Calculated properties

- PtS₂ (P3̄m1, trigonal), 2D sheet, layer count 2: HSE03 calculated smallest direct gap 1.766 eV
- TiWO₅(100) slab (Pmn2₁, orthorhombic), film 3.8 angstroms in thickness: PBEsol calculated smallest direct gap 2.652 eV